{"compound": "amorphous InGaZnO4 quenched at 3 K/ps", "system": "O atom (neighbours Ga at 1.83 Å (which has 4 O), Zn at 1.98 Å (5 O), Zn at 2.02 Å (4 O), In at 2.24 Å (6 O); 2.24 Å from the defect) at an O vacancy (charge +2; the missing O was bonded to 2 Ga and 2 Zn; nearest metals Ga at 2.1 Å, Zn at 2.2 Å, Zn at 2.3 Å, Ga at 2.4 Å and In at 3.4 Å), spectral broadening 1 eV, measured ZnO peak used as the energy calibration standard", "method": "r2SCAN with half a core hole", "remark": "not checked against measurements; a learned potential made the glass", "cross section at the 1st of 2 maxima in the O K-edge NEXAFS spectrum [Mb]": 1.08, "O K-edge absorption cross section at the 2nd of 2 peaks [Mb]": 0.89}
{"compound": "In2O3 in the amorphous state", "system": "In atom (bonded to 4 O; 3.47 Å from the defect) at interstitial H (charge -1; as a hydroxyl; nearest metals In at 2.5 Å, In at 2.6 Å, In at 2.8 Å, In at 2.9 Å and In at 3.0 Å)", "method": "LAK on r2SCAN geometries", "remark": "such values missed their lab check, which had only other elements; a learned potential made the glass; it may ionize in a larger cell; metals trap two of the electrons, and in HSE06 such forms are almost never as stable as charge +1; includes a lasting rearrangement of the glass", "¹¹⁵In NMR quadrupolar coupling parameter C_Q [MHz]": -260}
{"compound": "gas-phase dissociative electron attachment e⁻ + SiF(OMe)3 → SiF(OMe)2⁻ + OCH3", "method": "CCSD(T)//ωB97X-D3(BJ)", "remark": "not checked against measurements", "thermochemical onset at 0 K [eV]": 3.73}
{"compound": "the reactant complex of the gas-phase protolysis NbF5 + CH3SH → Nb(CH3S)F4 + HF", "system": "singlet", "method": "PW6B95-D3(BJ)//ωB97X-D3(BJ)", "remark": "not checked against measurements", "ΔH_298 with respect to the isolated reactants [kJ mol⁻¹]": -68.0}
{"compound": "gas-phase ligand exchange Ru(dmpd)2 + AlCl3 → Ru(dmpd)Cl + Al(dmpd)Cl2", "system": "dmpd: 2,4-dimethylpentadienyl", "method": "ωB97X-D3(BJ)", "length of the newly formed Al–C bond in the second product [Å]": 1.99, "Al–C Mayer bond order in the second product (new bond)": 1.73, "net charge on Al in the second product from Hirshfeld population analysis [e]": 0.40}
{"compound": "bare Co(0001)", "system": "C atom (bonded to 2 H, C and I) of intact adsorbed EtI, coverage 1.19 per nm²", "method": "r2SCAN+rVV10", "remark": "at best metastable, as a reacted form is lower", "bond length d(C-H) [Å]": 1.09, "bond distance R(C–C) [Å]": 1.50, "bond length d(C-I) [Å]": 2.25, "vertical distance above the highest heavy atom of the adsorbate-free surface [Å]": 3.4}
{"compound": "C-type yttrium oxide", "system": "silicon–zirconium defect pair (Si_Y–Zr_Y), charge 0, C1 symmetry, local vibrational mode: the 3rd highest of 3", "method": "HSE06 at r2SCAN's lattice", "remark": "its lab check passed, but had no case like this", "harmonic frequency [cm-1]": 710}
{"compound": "clean Cu2O(111) surface", "system": "N atom (bonded to 2 C and Si) of intact adsorbed SiMe2(NMe2)2, coverage = 0.81/nm2", "method": "r2SCAN on r2SCAN+rVV10 geometries", "remark": "another termination may be more stable; the surface is metastable, as it has a lower form", "Bader charge on N in the ground state [e]": -1.55, "final-state Bader charge of N, including the core-hole charge [e]": -1.33, "number of electrons gained by the adsorbate on core-hole formation from Bader analysis, which overestimates the charge transfer": 0.13}
{"compound": "a-In–Ga–Zn–O with cation ratio In:Ga:Zn = 1:4:1", "system": "O atom (of a hydroxyl; neighbours Zn at 1.92 Å (which has 3 O), Zn at 2.06 Å (4 O), Ga at 2.22 Å (6 O); H at 0.968 Å; 0.97 Å from the defect) at an O vacancy holding two H (charge +2; as one H on metal and a hydroxyl; the missing O was bonded to 1 In, 1 Ga and 2 Zn; nearest metals Zn at 1.9 Å, Zn at 2.0 Å, Ga at 2.2 Å, In at 2.4 Å and Ga at 3.5 Å)", "method": "HSE06 on r2SCAN geometries", "remark": "such values missed their lab check; a learned potential made the glass; the structure isn't a minimum in HSE06", "C_Q(¹⁷O) [MHz]": -6.63, "asymmetry parameter η of the electric field gradient tensor": 0.63}
{"compound": "cubic diamond (carbon)", "system": "magnesium–sulfur defect pair (Mg_C–S_C), charge -1, spin 1/2, about Cs symmetry, nucleus: C with 3 C at 1.52 to 1.54 Å and 1 S at 1.71 Å, 1.71 Å from the atom with the most spin, mean of 2 alike", "method": "r2SCAN on HSE06 geometries", "remark": "this charge is never the stable one; probably depends on the cell's size; in a test radical the isotropic part was over 25% off the all-electron value", "A_iso(¹³C) [MHz]": 29.9, "anisotropic ¹³C HFC A_aniso (A∥ = A_iso + 2A_aniso) [MHz]": 0.85}
{"compound": "solid Fe(C8H7F3NOS)2(OtBu) (C8H7F3NOS has SMILES Cc1nc(C=C([O-])C(F)(F)F)sc1C)", "system": "molecular crystal, space group P-1, 2 formula units per primitive cell", "method": "rev-vdW-DF2", "remark": "this method missed its lab check on differences between like compounds; this functional's sublimation energies depend on the pseudopotentials", "enthalpy change on sublimation at 298 K [kJ mol⁻¹]": 176.7}
{"compound": "loss of one F atom from adsorbed AlF2I to the surface, forming AlFI* and F*, on Al-terminated NiAl(100)", "method": "harmonic transition-state theory on rev-vdW-DF2", "remark": "this method missed its lab check on barriers", "base-10 logarithm of the forward reaction rate constant in s⁻¹ at 200 °C": 7.8, "base-10 logarithm of the forward reaction rate constant in s⁻¹ at 300 °C": 8.8, "base-10 logarithm of the forward reaction rate constant in s⁻¹ at 400 °C": 9.4, "log10 of the reverse rate constant in s⁻¹ at 300 °C, per site at unit coverages": 9.3, "log10 of the reactive uptake coefficient per gas-surface collision at T = 300 °C": 0.0}
{"compound": "Mg at the Σ5(001) twist GB in fcc Ir", "system": "substitutional at Ir site, 2.71 solute atoms/nm²", "method": "r2SCAN meta-GGA", "closest Mg-Ir approach [Å]": 2.78, "Bader charge of the Mg solute [e]": 1.65, "dilation normal to the GB plane relative to the clean GB [Å]": 0.02}
{"compound": "sinoite (disilicon dinitride oxide)", "system": "substitutional chromium on the silicon site, charge +1, spin 1/2, about C1 symmetry, nucleus: Si with 1 O at 1.61 Å and 3 N at 1.71 to 1.75 Å, 3.12 Å from the atom with the most spin", "method": "DD-PBE0 on HSE06 geometries", "∫(ρ↑ − ρ↓) dV over the atom's Voronoi cell [electrons]": 0.007}
{"compound": "zinc selenide", "system": "interstitial selenium, charge 0, atom: Zn with 4 Se at 2.42 to 2.49 Å, 2.5 Å from the defect", "method": "PBEsol ΔSCF on r2SCAN geometries", "remark": "such values missed their lab check, which had only other elements", "Zn 2p core-level binding energy shift from the defect-free crystal [eV]": -0.11}
{"compound": "α-cristobalite SiO2(101) with 4.9 single silanols per nm²", "system": "reaction O-Co(acac)2* + H2O → O-Co(OH)(acac)* + Hacac (co-reactant's ligand exchange; following O-H* + Co(acac)3 → O-Co(acac)2* + Hacac; the grafted Co is bonded to one O and one OH of the surface), 1.63 nm² cell", "method": "r2SCAN+rVV10", "transition-state Bader charge of the reacting Co atom [e]": 1.56}